Computed values

Task: estimate the r2SCAN+D3(BJ) result for Sn<sub>Ga</sub> (site 4 of 8) in Ga<sub>8</sub>Te<sub>3</sub>Se<sub>3</sub>S<sub>2</sub> in Cm, No. 8 (1 out of 16).
Answer: theoretical largest E<sub>g</sub> near the Fermi energy 0.244 eV and theoretical energy gap between occupied and unoccupied states 0.000 eV

Task: estimate the PBEsol result for CaRhCu<sub>4</sub> in F-43m, No. 216.
Answer: density of states within about 0.4 eV of the Fermi energy 0.404 states/eV per atom

Task: estimate the r2SCAN result for neutral In<sub>Se</sub> (site 2 of 3) in a sheet of In<sub>8</sub>Te<sub>2</sub>Se<sub>3</sub>S<sub>3</sub> (32-atom simulation cell).
Answer: thickness between the outermost atoms 6.640 Å, average outward relaxation of the first-neighbor shell around the defect -0.274 Å and maximum host-atom displacement 0.534 Å

Task: estimate the HISS result for Cu<sub>8</sub>Ni<sub>4</sub>In<sub>3</sub>Sn in I4mm, No. 107.
Answer: theoretical E<sub>g</sub> 0.00 eV

Task: estimate the HLE17 result for the (110) surface of CuSnSb2 in I-42d (6.5 Å film).
Answer: vacuum work function 5.63 eV

Q: What does r2SCAN give for neutral Ta<sub>Ru</sub> in TaMn<sub>4</sub>Ru in F-43m, No. 216 (24-atom simulation cell)?
A: The average outward relaxation of the first-neighbor shell around the defect is 0.027 Å and the maximum host-atom displacement is 0.051 Å.

Q: What does PBEsol give for Sc substituting for Ti in tetragonal BaTiO3 in P4mm (1 in 8) (remark: doubtful: the moment doesn't fit the electron count, so bands are partly filled on this k-mesh)?
A: The net spin magnetization integrated over the cell is 0.783 Bohr magnetons and the largest atomic spin magnetic moment is 0.057 Bohr magnetons.

Q: What does optB86b-vdW give for Re<sub>Ag</sub> in chalcopyrite AgAlS<sub>2</sub> (1 out of 8)?
A: The net spin magnetization integrated over the cell is 1.999 Bohr magnetons and the largest atomic spin magnetic moment is 1.265 Bohr magnetons.

Task: estimate the mBEEF result for Ru<sub>2</sub>CoAl<sub>3</sub> in I4/mmm, No. 139.
Answer: density of states within about 0.4 eV of the Fermi energy 0.561 states/eV per atom

Q: What does evGW0@r2SCAN give for Pt<sub>4</sub>Ag<sub>2</sub>Se<sub>3</sub>S<sub>3</sub> in P3m1, No. 156?
A: The theoretical E<sub>g</sub> is 0.18 eV.

Task: estimate the SCAN result for LaCo<sub>2</sub>BP in I4mm, No. 107.
Answer: density of states within about 0.4 eV of the Fermi energy 0.543 states/eV per atom

Task: estimate the MS-B86bl result for HfZrSeSTe<sub>2</sub> in C2/m, No. 12.
Answer: density of states within about 0.4 eV of the Fermi energy 0.270 states/eV per atom

Q: What does r2SCAN+SOC give for Zr2S in P-3m1?
A: The mean atomic volume is 20.3 Å³ per atom.

Q: What does r2SCAN give for a (100) slab of Sc<sub>2</sub>PdSi<sub>2</sub> in P4/mbm, No. 127 (12.6 Å thick film)?
A: The vacuum work function is 3.63 eV.

Task: estimate the r2SCAN+SOC result for Zn<sub>2</sub>CuAg in Imma, No. 74 (remark: doubtful: the cell and its end members may not have kept one structure).
Answer: mixing energy relative to ZnAg and ZnCu in the Fd-3m structure 35.80 meV/atom

Q: What does HSE06 give for a (110) slab of Pt<sub>3</sub>PdNi<sub>4</sub> in P4mm, No. 99 (7.6 Å thick film) (remark: doubtful: it includes the strain energy of another functional's geometry)?
A: The surface energy γ is 1.62 J/m2.